First-principles data

* AuAg₂GeSe₄ (I-4, no. 82), Cd substitutional on Ag (CdAg) (site 2 of 2), sublattice concentration 1/8: HSE06 substitution energy E_sub -1.5 eV
* intermetallic Pt₇Al (Fm-3m, no. 225), Ge substitutional on Al (GeAl), sublattice concentration 1/4: PBEsol substitution energy E_sub 1.4 eV
* Co5Se8 (F-43m), (001) surface, 9.7 Å film: r2SCAN+rVV10 near-Fermi-level density of states (DOS, window half-width ≈ 0.2 eV) 0.537 states/eV per atom
* (100) intermetallic Sc₅In₂Al surface (I4/mmm, no. 139), 11.1-Å-thick slab: LDA (remark: doubtful: it includes the strain energy of another functional's geometry) surface energy σ 1.4 J m⁻²
* (11-20) Ti₄AlSiC₂ surface (P-6m2, no. 187), 4.5-Å-thick slab: HSE06 (remark: doubtful: it includes the strain energy of another functional's geometry) surface energy σ 2.6 J m⁻²
* ScSeS (P-1, no. 2), neutral S monovacancy (VS), calculated in a cell of 36 atoms: PBEsol computed electronic gap between occupied and empty levels 0.000 eV
* intermetallic NiCu₃ (P4/mmm, no. 123): r2SCAN+rVV10 near-Fermi-level density of states (DOS, window half-width ≈ 0.4 eV) 0.706 states/eV per atom
* (11-20) CsNaPH surface (P3m1, no. 156), 10.2-Å-thick slab: rMS-RPBEl ionization energy 2.6 eV
* Ag2CdSiS2Se2 (Fmm2): PBEsol effective mass of electrons 0.11 m_e
* intermetallic Sc₂Cu₂Zn (P4/mbm, no. 127), Ag substitutional on Zn (AgZn), sublattice concentration 1/6: PET-OMat-S (machine-learned potential) substitution energy E_sub 0.1 eV
* cobalt monoboride (CoB) (Pnma, no. 62), (110) surface, 7.8-Å-thick slab: PBEsol electron work function 5.2 eV
* hafnium niobium carbide (HfNb₃C₄) (Cmmm, no. 65), Ti substitutional on Nb (TiNb) (site 1 of 2), sublattice concentration 1/12: r2SCAN a-axis lattice constant 6.379 angstrom, lattice constant b 9.019 angstrom, unit-cell edge length c 3.187 angstrom, mean dopant–neighbour distance over the 6 closest atoms 2.213 angstrom, relative variation of the volume per atom -0.551 %